TiPt2Ni2Si3 [P2] was studied in HSE06 (remark: doubtful: it includes the strain energy of another functional's geometry), where its enthalpy of formation equals -0.54 eV/atom.
Within PBEsol, Ni2LaMgAs2 [P-3m1] is found to have an enthalpy of formation of -0.81 eV/atom.
Within rSCAN, YBiNb2O8 [I-4] (remark: doubtful: it includes the strain energy of another functional's geometry) is found to have an enthalpy of formation of -2.82 eV/atom.
Within WC, ordered In0.5Al0.25Ga0.25Se [P1] (remark: doubtful: it includes the strain energy of another functional's geometry) is found to have an enthalpy of formation of -0.58 eV/atom.
NbTaCd2O7 [Cm] was studied in r²SCAN, where its enthalpy of formation equals -2.41 eV/atom.
ZnHg2Te3 [P3m1] was studied in r²SCAN, where its enthalpy of formation equals -0.30 eV/atom.
Cu4BaP2 [R-3m] was studied in PET-MAD-S 1.6 (machine-learned potential), where its enthalpy of formation equals -0.45 eV/atom.
ordered W0.2Mo0.8Rh [P4/mmm] was studied in r²SCAN, where its enthalpy of formation equals -0.18 eV/atom.
Within r²SCAN, ordered Mg0.5Zn0.5Ga2Se3Te [C2] is found to have an enthalpy of formation of -0.73 eV/atom.
Within PET-OMat-S (machine-learned potential), Be2Ag4SiGeTe8 [Amm2] is found to have an enthalpy of formation of -0.12 eV/atom.
BiPd7Te2 [I4/mmm] was studied in MS-PBEl (remark: doubtful: it includes the strain energy of another functional's geometry), where its enthalpy of formation equals -0.28 eV/atom.
Within HSE06, Ni8Ir2Fe [C2/m] (remark: doubtful: it includes the strain energy of another functional's geometry) is found to have an enthalpy of formation of -0.09 eV/atom.
Within r2SCAN+rVV10, Sn3In5Pt4Rh2 [Pm] (remark: doubtful: it includes the strain energy of another functional's geometry) is found to have an enthalpy of formation of -0.46 eV/atom.
ordered Cd0.125Hg0.125Zn0.75Se [Cm] was studied in PBEsol, where its enthalpy of formation equals -0.57 eV/atom.
ordered Hg0.2Zn0.8S0.6Te0.4 [Cm] was studied in r2SCAN+rVV10+SOC (remark: doubtful: it includes the strain energy of another functional's geometry), where its enthalpy of formation equals -0.67 eV/atom.
Within PBEsol, Na3KOBr2 [Immm] is found to have an enthalpy of formation of -1.47 eV/atom.
Al3Pd2RhZr3 [P-62m] was studied in r²SCAN, where its enthalpy of formation equals -0.84 eV/atom.
ordered Ge0.375Sn0.5Si0.125 [I-42m] was studied in PBEsol, where its enthalpy of formation equals 0.06 eV/atom.
Within MACE-MPA-0 (machine-learned potential), PbBa3O5 [P-43m] is found to have an enthalpy of formation of -2.19 eV/atom.
V2O5 [P21/c] was studied in r2SCAN+rVV10 (remark: doubtful: it includes the strain energy of another functional's geometry), where its enthalpy of formation equals -2.41 eV/atom. Measurements on V2O5 (Pmmn) find a formation enthalpy of -2.31 eV/atom (298 K).
Within rev-vdW-DF2, Zr4Pt4SnGeSi2 [Pm] (remark: doubtful: it includes the strain energy of another functional's geometry) is found to have an enthalpy of formation of -0.99 eV/atom.
Within BEEF-vdW, Ca2MgNi2O6 [Amm2] (remark: doubtful: it includes the strain energy of another functional's geometry) is found to have an enthalpy of formation of -1.82 eV/atom.
BiTiHf [Pnma] was studied in r²SCAN, where its enthalpy of formation equals -0.20 eV/atom.
Within PBEsol, Ni2CoW2Si4 [Imm2] is found to have an enthalpy of formation of -0.12 eV/atom.